diamond cubic Si, Ga on a lattice site complexed with C in an interstitial position ($\mathrm{Ga_{Si}}$–$\mathrm{C_{i}}$), charge 0, spin 1/2, about C2v symmetry, nucleus: Si with 4 Si at 2.34 to 2.36 Å, 5.25 Å from the atom with the most spin, mean of 4 alike | DD-PBE0 on HSE06 geometries (remark: the isotropic part lacks core polarization) | isotropic ²⁹Si hyperfine coupling a: -13.0 MHz | axial ²⁹Si hyperfine coupling b (A∥ = a + 2b): -1.46 MHz